Relaxed structures from a DFT study of these cases, among others:
- the reaction O(surface) + H2S(g) → S(surface) + H2O(g) on initially bare MgO(100), after replacing 0.7 O per nm² by S
- the reaction O(surface) + 1/2 S2(g) → S(surface) + 1/2 O2(g) on initially bare MgO(100), after replacing 0.7 O per nm² by S
- the reaction O(surface) + H2S(g) → S(surface) + H2O(g) on initially bare MgO(100), after replacing 2.8 O per nm² by S
- the reaction O(surface) + 1/2 S2(g) → S(surface) + 1/2 O2(g) on initially bare MgO(100), after replacing 2.8 O per nm² by S
- the reaction O(surface) + H2S(g) → S(surface) + H2O(g) on initially bare MgO(100), after replacing 5.7 O per nm² by S
- the reaction O(surface) + 1/2 S2(g) → S(surface) + 1/2 O2(g) on initially bare MgO(100), after replacing 5.7 O per nm² by S
- the reaction O(surface) + H2S(g) → S(surface) + H2O(g) on initially bare MgO(100), after replacing 8.5 O per nm² by S
- the reaction O(surface) + 1/2 S2(g) → S(surface) + 1/2 O2(g) on initially bare MgO(100), after replacing 8.5 O per nm² by S

They can include metastable forms and reference structures, such as a clean host or a free molecule. Learned potentials proposed many of the starting structures, and made any amorphous part.

The surface at one coverage (Mg48O47S), relaxed in r2SCAN+rVV10 with the first 32 atoms held:
96
Lattice="11.8655 0 0 0 11.8655 0 0 0 24" pbc="T T F"
O 1.464 1.476 2
O 4.431 1.476 2
O 7.397 1.476 2
O 10.364 1.476 2
Mg 2.948 2.96 2.04
Mg 5.915 2.96 2.04
Mg 8.881 2.96 2.04
Mg 11.847 2.96 2.04
O 1.464 4.442 2
O 4.431 4.442 2
O 7.397 4.442 2
O 10.364 4.442 2
Mg 2.948 5.926 2.04
Mg 5.915 5.926 2.04
Mg 8.881 5.926 2.04
Mg 11.847 5.926 2.04
O 1.464 7.408 2
O 4.431 7.408 2
O 7.397 7.408 2
O 10.364 7.408 2
Mg 2.948 8.892 2.04
Mg 5.915 8.892 2.04
Mg 8.881 8.892 2.04
Mg 11.847 8.892 2.04
O 1.464 10.375 2
O 4.431 10.375 2
O 7.397 10.375 2
O 10.364 10.375 2
Mg 2.948 11.859 2.04
Mg 5.915 11.859 2.04
Mg 8.881 11.859 2.04
Mg 11.847 11.859 2.04
O 2.947 0 4.111
O 11.847 0 4.111
Mg 1.465 1.48 4.115
Mg 4.426 1.481 4.12
Mg 7.397 1.477 4.144
Mg 10.369 1.481 4.12
O 2.945 2.962 4.116
O 5.907 2.96 4.111
O 8.888 2.96 4.111
O 11.849 2.962 4.116
Mg 1.465 4.442 4.116
Mg 4.427 4.442 4.115
Mg 7.397 4.442 4.11
Mg 10.367 4.442 4.115
O 2.945 5.923 4.116
O 5.907 5.925 4.111
O 8.888 5.925 4.111
O 11.849 5.923 4.116
Mg 1.465 7.405 4.115
Mg 4.426 7.404 4.12
Mg 7.397 7.408 4.144
Mg 10.369 7.404 4.12
O 2.947 8.885 4.111
O 11.847 8.885 4.111
Mg 1.465 10.375 4.11
Mg 4.43 10.375 4.144
Mg 7.397 10.375 4.062
Mg 10.365 10.375 4.144
O 5.932 8.91 4.161
O 8.863 8.91 4.161
O 5.932 11.841 4.161
O 8.863 11.841 4.161
O 1.464 1.477 6.233
O 4.406 1.501 6.241
O 7.397 1.531 6.21
O 10.389 1.501 6.241
Mg 2.943 2.964 6.201
Mg 5.919 2.981 6.193
Mg 8.876 2.981 6.193
Mg 11.852 2.964 6.201
O 1.465 4.442 6.239
O 4.43 4.442 6.233
O 7.397 4.442 6.223
O 10.364 4.442 6.233
Mg 2.943 5.921 6.201
Mg 5.919 5.904 6.193
Mg 8.876 5.904 6.193
Mg 11.852 5.921 6.201
O 1.465 7.408 6.233
O 4.406 7.384 6.241
O 7.397 7.353 6.21
O 10.389 7.384 6.241
Mg 0.003 8.896 6.193
Mg 2.926 8.896 6.193
O 1.465 10.375 6.223
O 4.375 10.375 6.21
O 10.419 10.375 6.21
Mg 0.003 11.854 6.193
Mg 2.926 11.854 6.193
Mg 5.825 0.082 6.286
Mg 8.97 0.082 6.286
Mg 5.825 8.803 6.286
Mg 8.97 8.803 6.287
S 7.397 10.375 7.305

The surface at one coverage (Mg48O44S4), relaxed in r2SCAN+rVV10 with the first 32 atoms held:
96
Lattice="11.8655 0 0 0 11.8655 0 0 0 24" pbc="T T F"
O 1.464 1.476 2
O 4.431 1.476 2
O 7.397 1.476 2
O 10.364 1.476 2
Mg 2.948 2.96 2.04
Mg 5.915 2.96 2.04
Mg 8.881 2.96 2.04
Mg 11.847 2.96 2.04
O 1.464 4.442 2
O 4.431 4.442 2
O 7.397 4.442 2
O 10.364 4.442 2
Mg 2.948 5.926 2.04
Mg 5.915 5.926 2.04
Mg 8.881 5.926 2.04
Mg 11.847 5.926 2.04
O 1.464 7.408 2
O 4.431 7.408 2
O 7.397 7.408 2
O 10.364 7.408 2
Mg 2.948 8.892 2.04
Mg 5.915 8.892 2.04
Mg 8.881 8.892 2.04
Mg 11.847 8.892 2.04
O 1.464 10.375 2
O 4.431 10.375 2
O 7.397 10.375 2
O 10.364 10.375 2
Mg 2.948 11.859 2.04
Mg 5.915 11.859 2.04
Mg 8.881 11.859 2.04
Mg 11.847 11.859 2.04
Mg 1.465 1.476 4.043
Mg 7.397 1.476 4.043
Mg 4.431 7.409 4.043
Mg 10.364 7.409 4.043
O 0.005 0.008 4.132
O 2.924 0.007 4.132
O 5.938 0.008 4.132
O 8.857 0.007 4.132
Mg 4.431 1.476 4.143
Mg 10.364 1.476 4.143
O 0.005 2.945 4.132
O 2.924 2.944 4.132
O 5.938 2.945 4.132
O 8.856 2.944 4.132
Mg 1.464 4.438 4.136
Mg 4.431 4.447 4.136
Mg 7.397 4.438 4.136
Mg 10.364 4.447 4.136
O 2.972 5.94 4.132
O 5.89 5.94 4.132
O 8.904 5.94 4.132
O 11.823 5.94 4.132
Mg 1.464 7.409 4.143
Mg 7.397 7.409 4.143
O 2.972 8.877 4.132
O 5.89 8.877 4.132
O 8.904 8.877 4.133
O 11.823 8.877 4.132
Mg 1.464 10.38 4.136
Mg 4.431 10.371 4.136
Mg 7.397 10.38 4.136
Mg 10.364 10.371 4.136
O 4.431 1.476 6.156
O 10.363 1.476 6.156
O 1.464 4.449 6.196
O 4.431 4.435 6.196
O 7.397 4.449 6.196
O 10.364 4.436 6.196
O 1.464 7.409 6.156
O 7.397 7.409 6.156
O 1.464 10.368 6.196
O 4.431 10.382 6.196
O 7.397 10.368 6.196
O 10.364 10.382 6.196
Mg 3.02 3.013 6.272
Mg 5.842 3.013 6.272
Mg 8.953 3.013 6.272
Mg 11.774 3.013 6.272
Mg 0.054 5.872 6.272
Mg 2.875 5.872 6.272
Mg 5.986 5.872 6.272
Mg 8.808 5.872 6.272
Mg 0.054 8.946 6.272
Mg 2.875 8.946 6.272
Mg 5.986 8.946 6.272
Mg 8.808 8.946 6.272
Mg 3.02 11.805 6.272
Mg 5.842 11.805 6.272
Mg 8.953 11.804 6.272
Mg 11.774 11.805 6.272
S 1.464 1.476 7.322
S 7.397 1.476 7.322
S 4.431 7.409 7.322
S 10.363 7.409 7.322

The surface at one coverage (Mg48O40S8), relaxed in r2SCAN+rVV10 with the first 32 atoms held:
96
Lattice="11.8655 0 0 0 11.8655 0 0 0 24" pbc="T T F"
O 1.464 1.476 2
O 4.431 1.476 2
O 7.397 1.476 2
O 10.364 1.476 2
Mg 2.948 2.96 2.04
Mg 5.915 2.96 2.04
Mg 8.881 2.96 2.04
Mg 11.847 2.96 2.04
O 1.464 4.442 2
O 4.431 4.442 2
O 7.397 4.442 2
O 10.364 4.442 2
Mg 2.948 5.926 2.04
Mg 5.915 5.926 2.04
Mg 8.881 5.926 2.04
Mg 11.847 5.926 2.04
O 1.464 7.408 2
O 4.431 7.408 2
O 7.397 7.408 2
O 10.364 7.408 2
Mg 2.948 8.892 2.04
Mg 5.915 8.892 2.04
Mg 8.881 8.892 2.04
Mg 11.847 8.892 2.04
O 1.464 10.375 2
O 4.431 10.375 2
O 7.397 10.375 2
O 10.364 10.375 2
Mg 2.948 11.859 2.04
Mg 5.915 11.859 2.04
Mg 8.881 11.859 2.04
Mg 11.847 11.859 2.04
Mg 7.45 1.528 4.039
O 8.881 2.959 4.005
Mg 10.311 4.39 4.039
Mg 1.417 1.495 4.056
O 11.842 2.946 4.075
O 5.919 2.972 4.075
Mg 4.479 4.423 4.056
O 8.868 5.921 4.075
Mg 1.454 7.398 4.117
Mg 7.416 7.361 4.056
O 2.948 8.892 4.095
Mg 4.441 10.386 4.117
Mg 10.345 10.423 4.056
O 8.894 11.863 4.075
O 2.927 0.031 4.167
O 5.947 0.026 4.174
Mg 4.491 1.51 4.19
Mg 10.319 1.52 4.16
O 2.948 2.959 4.23
Mg 1.405 4.408 4.19
Mg 7.442 4.398 4.16
O 2.969 5.887 4.167
O 5.915 5.924 4.245
O 11.814 5.893 4.174
Mg 10.33 7.349 4.19
Mg 4.436 7.403 4.156
O 5.953 8.871 4.167
O 8.881 8.892 4.23
O 11.808 8.913 4.167
Mg 1.459 10.38 4.155
Mg 7.432 10.435 4.19
O 11.846 11.86 4.246
O 4.496 1.443 6.221
O 1.4 4.476 6.221
O 10.397 7.344 6.221
O 1.477 7.421 6.232
O 4.37 7.47 6.191
Mg 2.948 8.892 6.188
O 1.526 10.314 6.19
O 4.418 10.362 6.232
O 7.364 10.44 6.221
Mg 2.948 2.959 6.314
Mg 0.058 6.002 6.339
Mg 2.85 6.018 6.282
Mg 0.074 8.794 6.282
Mg 8.881 8.892 6.314
Mg 5.822 8.989 6.282
Mg 3.045 11.765 6.282
Mg 5.838 11.782 6.339
Mg 5.781 6.058 6.515
Mg 0.114 11.726 6.513
S 10.225 1.613 6.62
S 7.534 4.304 6.62
Mg 5.719 2.722 7.132
Mg 0.176 3.196 7.129
Mg 9.117 6.12 7.129
Mg 8.644 11.663 7.132
S 1.666 1.382 7.584
S 4.228 4.537 7.586
S 7.303 7.611 7.585
S 10.458 10.173 7.586
Mg 8.88 2.959 8.016
S 7.08 1.159 8.336
S 10.681 4.76 8.333

The surface at one coverage (Mg48O36S12), relaxed in r2SCAN+rVV10 with the first 32 atoms held:
96
Lattice="11.8655 0 0 0 11.8655 0 0 0 24" pbc="T T F"
O 1.464 1.476 2
O 4.431 1.476 2
O 7.397 1.476 2
O 10.364 1.476 2
Mg 2.948 2.96 2.04
Mg 5.915 2.96 2.04
Mg 8.881 2.96 2.04
Mg 11.847 2.96 2.04
O 1.464 4.442 2
O 4.431 4.442 2
O 7.397 4.442 2
O 10.364 4.442 2
Mg 2.948 5.926 2.04
Mg 5.915 5.926 2.04
Mg 8.881 5.926 2.04
Mg 11.847 5.926 2.04
O 1.464 7.408 2
O 4.431 7.408 2
O 7.397 7.408 2
O 10.364 7.408 2
Mg 2.948 8.892 2.04
Mg 5.915 8.892 2.04
Mg 8.881 8.892 2.04
Mg 11.847 8.892 2.04
O 1.464 10.375 2
O 4.431 10.375 2
O 7.397 10.375 2
O 10.364 10.375 2
Mg 2.948 11.859 2.04
Mg 5.915 11.859 2.04
Mg 8.881 11.859 2.04
Mg 11.847 11.859 2.04
Mg 4.431 1.58 4.047
Mg 10.364 1.58 4.047
Mg 4.431 7.304 4.047
Mg 10.364 7.304 4.047
Mg 1.464 1.586 4.123
Mg 7.397 1.586 4.123
O 2.962 2.977 4.059
O 5.9 2.977 4.059
O 8.894 2.977 4.059
O 11.833 2.977 4.059
Mg 1.465 4.442 4.088
Mg 7.397 4.442 4.088
O 2.962 5.908 4.059
O 5.9 5.908 4.059
O 8.894 5.908 4.059
O 11.833 5.908 4.059
Mg 1.465 7.299 4.123
Mg 7.397 7.299 4.123
Mg 4.431 4.442 4.151
Mg 10.364 4.442 4.151
Mg 1.464 10.376 4.214
Mg 4.431 10.375 4.186
Mg 7.397 10.375 4.214
Mg 10.364 10.376 4.186
O 2.964 0.031 4.263
O 5.898 0.031 4.262
O 8.896 0.031 4.263
O 11.831 0.031 4.262
O 2.964 8.854 4.263
O 5.898 8.854 4.262
O 8.897 8.854 4.263
O 11.831 8.854 4.263
O 4.431 10.375 6.242
O 10.364 10.375 6.242
Mg 2.962 9.006 6.439
Mg 5.9 9.006 6.441
Mg 8.895 9.006 6.44
Mg 11.833 9.005 6.439
O 1.465 10.375 6.371
O 7.397 10.375 6.371
Mg 2.962 11.745 6.44
Mg 5.9 11.744 6.442
Mg 8.895 11.744 6.441
Mg 11.832 11.744 6.442
S 1.464 1.808 6.61
S 7.397 1.808 6.61
S 1.465 7.076 6.609
S 7.397 7.076 6.609
S 4.431 4.443 6.986
S 10.364 4.442 6.986
Mg 2.968 2.84 8.096
Mg 5.894 2.84 8.097
Mg 8.901 2.839 8.098
Mg 11.826 2.839 8.098
Mg 2.969 6.046 8.098
Mg 5.894 6.046 8.098
Mg 8.901 6.045 8.096
Mg 11.826 6.045 8.096
S 4.431 0.933 8.326
S 10.363 0.932 8.327
S 4.431 7.953 8.326
S 10.364 7.952 8.325
S 1.465 4.443 9.308
S 7.397 4.443 9.308

The surface at one coverage (Mg48O32S16), relaxed in r2SCAN+rVV10 with the first 32 atoms held:
96
Lattice="11.8655 0 0 0 11.8655 0 0 0 24" pbc="T T F"
O 1.464 1.476 2
O 4.431 1.476 2
O 7.397 1.476 2
O 10.364 1.476 2
Mg 2.948 2.96 2.04
Mg 5.915 2.96 2.04
Mg 8.881 2.96 2.04
Mg 11.847 2.96 2.04
O 1.464 4.442 2
O 4.431 4.442 2
O 7.397 4.442 2
O 10.364 4.442 2
Mg 2.948 5.926 2.04
Mg 5.915 5.926 2.04
Mg 8.881 5.926 2.04
Mg 11.847 5.926 2.04
O 1.464 7.408 2
O 4.431 7.408 2
O 7.397 7.408 2
O 10.364 7.408 2
Mg 2.948 8.892 2.04
Mg 5.915 8.892 2.04
Mg 8.881 8.892 2.04
Mg 11.847 8.892 2.04
O 1.464 10.375 2
O 4.431 10.375 2
O 7.397 10.375 2
O 10.364 10.375 2
Mg 2.948 11.859 2.04
Mg 5.915 11.859 2.04
Mg 8.881 11.859 2.04
Mg 11.847 11.859 2.04
Mg 7.257 7.267 4.036
O 2.93 0.013 4.093
O 5.872 0.013 4.059
O 8.906 0.041 4.073
Mg 1.448 1.459 4.056
Mg 7.391 1.53 4.098
O 0.002 2.941 4.093
O 5.879 2.959 4.085
O 8.857 2.993 4.053
Mg 10.392 4.381 4.09
Mg 4.444 4.456 4.09
O 0.002 5.883 4.059
O 2.948 5.891 4.085
O 5.89 5.901 4.113
Mg 1.519 7.403 4.098
O 0.029 8.917 4.073
O 2.982 8.868 4.053
Mg 4.37 10.403 4.09
Mg 10.483 10.494 4.089
Mg 4.477 1.443 4.206
Mg 10.291 1.563 4.227
Mg 7.354 4.352 4.225
Mg 1.432 4.488 4.206
Mg 10.617 7.34 4.249
Mg 4.34 7.366 4.225
Mg 1.551 10.303 4.226
Mg 7.328 10.629 4.249
O 2.917 2.928 4.403
O 8.858 5.891 4.391
O 5.879 8.87 4.392
O 0.005 0.017 4.468
S 8.863 8.874 4.824
Mg 2.695 2.706 6.42
Mg 8.76 6.166 6.434
Mg 6.154 8.771 6.434
Mg 0.108 0.119 6.592
S 10.13 1.921 6.777
S 1.91 10.142 6.777
S 10.876 7.218 6.912
S 7.207 10.887 6.913
S 4.662 1.475 6.966
S 7.344 4.268 6.952
S 1.463 4.674 6.965
S 4.256 7.355 6.951
O 1.428 1.44 7.29
Mg 9.179 9.19 7.3
Mg 2.787 0.202 8.002
Mg 0.191 2.799 8.001
Mg 8.868 0.335 8.069
Mg 5.971 5.982 8.149
S 7.614 7.625 8.079
Mg 0.324 8.879 8.068
S 10.681 10.692 8.417
Mg 5.806 2.992 8.453
Mg 8.956 3.273 8.541
Mg 2.981 5.817 8.452
Mg 3.262 8.967 8.541
Mg 11.814 5.849 8.667
Mg 5.838 11.825 8.668
S 7.458 1.586 9.603
S 4.674 4.686 9.644
S 1.574 7.469 9.602
S 10.866 3.989 9.742
S 3.976 10.877 9.742
